Calculated properties

According to PBEsol at r2SCAN's lattice, a sodium atom occupying a hafnium lattice site in monoclinic HfO2 (charge -3, C1 symmetry) has an average distance between the defect Na atom and 3 neighboring O atoms of 2.222 Å.